Computed values

Task: estimate the HSE06 result for migration of the nitrogen interstitial in zinc-blende GaAs (-1 charge state).
Answer: barrier to long-range migration in 3D 1.73 eV

Q: What does r²SCAN with HSE06 band edges give for Sc2Pr2BaO7 in P4_2/mnm, No. 136 (remark: only lower bounds)?
A: The p-type pinning energy E_pin(p) − E_VBM is 0.83 eV and the n-type doping limit (E_CBM − EF) is 0.12 eV.

Q: What does r2SCAN give for a neutral V vacancy in Ti2V2C3 in C2/m (V-rich)?
A: The E_f is 4.62 eV.

Q: What does r2SCAN give for the (001) face of tetragonal WB (B termination above W)?
A: The surface energy γ is 2.72 J/m2.